Computed values

According to DFT (r2SCAN), CaNiPdAl₅ (space group Imm2) has an average Bader charge of Ca of 1.40 e, an average Bader charge of Ni of -3.64 e, an average Bader charge of Pd of -3.56 e and an average Bader charge of Al of 1.16 e.

At the DFT (r2SCAN) level, Sc₂Rh₅SiB₂ (space group P4/mbm) shows an average Bader charge of Sc of 1.64 e, an average Bader charge of Rh of -0.67 e, an average Bader charge of Si of 0.42 e and an average Bader charge of B of -0.18 e.

According to DFT (r2SCAN), ZnSiAsP (space group I2₁2₁2₁) has an average Bader charge of Zn of 0.63 e, an average Bader charge of Si of 1.77 e, an average Bader charge of As of -1.04 e and an average Bader charge of P of -1.36 e.

At the DFT (r2SCAN) level, CaMg5S6 (space group C2/m) shows an average Bader charge of Ca of 1.49 e, an average Bader charge of Mg of 1.71 e and an average Bader charge of S of -1.67 e.

According to r2SCAN+U, PbCd₂NpO₆ (space group R3) has an average Bader charge of Pb of 1.47 e, an average Bader charge of Cd of 1.32 e, an average Bader charge of Np of 2.80 e and an average Bader charge of O of -1.15 e.

According to DFT (r2SCAN), KSmP₄O₁₂ (space group C2/c) has an average Bader charge of K of 0.91 e, an average Bader charge of Sm of 2.40 e, an average Bader charge of P of 3.88 e and an average Bader charge of O of -1.57 e.

According to DFT (r2SCAN), LaPt₄Si₁₂ (space group Im-3) has an average Bader charge of La of 1.63 e, an average Bader charge of Pt of -1.75 e and an average Bader charge of Si of 0.45 e.

According to DFT (r2SCAN), Mn2SbAs (space group P-6m2) has an average Bader charge of Mn of 0.77 e, an average Bader charge of Sb of -0.62 e and an average Bader charge of As of -0.93 e.